At the r2SCAN molecular dynamics level, the recoil ejection of Ga from the surface of bare GaP(110) slab (kick along the outward normal to the Ga atom, which has 3 Ga-P bonds to the surface and lies 0.60 Å below the highest atom, 1.25 nm² cell at 0 K, one trajectory after a recoil of 7.103 eV) shows a highest force resisting the escape of Ga from the surface of 2.85 eV/Å, an outward z-displacement of Ga at max. force of 1.02 Å, a θ_exit (from the surface normal, as the Ga comes clear) of 10 °, an in-plane kinetic energy of Ga on leaving the surface of 0.03 eV, a substrate kinetic energy as the gallium atom escapes from the surface of 0.58 eV and a max atomic displacement (slab atoms, at the time of Ga escape) of 0.57 Å.